Computed values

Compound & Space group & Theory & Remark & Bulk modulus B$_{0}$ [GPa] \\
\hline
RbIrS2 & R-3m & PET-MAD-S 1.6 (machine-learned potential) & - & 74 \\
tetragonal ordered Cd$_{0.6}$Zn$_{0.4}$Te & I$\bar{4}$m2 & PET-OMat-S (machine-learned potential) & - & 37 \\
rhombohedral AlGa$_{3}$BN$_{5}$ & R3m & PET-MAD-S 1.6 (machine-learned potential) & - & 210 \\
cubic W$_{2}$MoTa & Fm$\bar{3}$m & SevenNet-0 (machine-learned potential) & - & 268 \\
TiPt2O6 & P-31m & PET-OMat-S (machine-learned potential) & - & 200 \\
hexagonal Al$_{3}$Li$_{2}$Sr & P6/mmm & PET-MAD-S 1.6 (machine-learned potential) & - & 40 \\
triclinic GaPOSeS$_{2}$ & P1 & MACE-MPA-0 (machine-learned potential) & - & 22 \\
tetragonal V$_{4}$WTa$_{3}$Ge$_{4}$ & I4mm & MACE-MPA-0 (machine-learned potential) & doubtful: the cell is unstable against strain in DFT & 210 \\
hexagonal Ti$_{4}$C$_{2}$SbAs & P$\bar{6}$m2 & PBEsol & - & 165 \\
orthorhombic Ga$_{3}$NPAs & Imm2 & PET-OMAD-S (machine-learned potential) & - & 94 \\
orthorhombic VTiGe$_{4}$ & F222 & PBEsol & - & 134 \\
monoclinic Ga$_{2}$SrO$_{4}$ & C2 & PBEsol & - & 69 \\
orthorhombic Fe$_{2}$RhRuSr$_{2}$Si$_{4}$ & C222 & MACE-MPA-0 (machine-learned potential) & - & 79 \\
orthorhombic Mg$_{4}$BeSe$_{3}$Te$_{2}$ & Imm2 & MACE-MPA-0 (machine-learned potential) & - & 48 \\
Zr3GeO8 & Pmmm & rigid-ion Morse (force field) & - & 268 \\
tetragonal CuRu$_{2}$Ta & I$\bar{4}$m2 & PBEsol & - & 264 \\
trigonal BaSWO$_{6}$ & P3 & PET-OMAD-S+D3(BJ) (machine-learned potential) & - & 50 \\
rhombohedral Al$_{7}$P$_{2}$As$_{4}$Sb & R3m & PBEsol & - & 72 \\
B4N3P & Cm & GFN1-xTB (tight binding) & - & 293 \\
Zn4SSeTe2 & I-42m & PET-OMAD-S (machine-learned potential) & - & 57 \\
monoclinic BiAcRb$_{2}$S$_{4}$ & P2/m & PBEsol & - & 39 \\
orthorhombic ordered In$_{0.4}$Al$_{0.6}$As$_{0.6}$Sb$_{0.4}$ & Imm2 & PBEsol & - & 58 \\
Sc3HfSn2C2 & P3m1 & SevenNet-l3i5 (machine-learned potential) & - & 96 \\
TaCu3 & Fm-3m & PBEsol & - & 195 \\
cubic TaRbF$_{6}$ & Fm$\bar{3}$m & PBEsol & - & 13 \\
trigonal TaScMg & P3m1 & HSE12 & - & 88 \\
BiFeB2O6 & R-3 & HISS & not the ground state & 173 \\
cubic AgCu$_{2}$ & Fd$\bar{3}$m & PBEsol & - & 142 \\
SrCa2F6 & P-31m & vdW-DF-cx & - & 60 \\
SrAg2GeSi & I4mm & PET-OMat-S (machine-learned potential) & - & 63 \\
Na4OBrI & I4mm & PBEsol & - & 24 \\
trigonal Ag$_{3}$FrS$_{2}$ & P$\bar{3}$m1 & PBEsol & - & 13 \\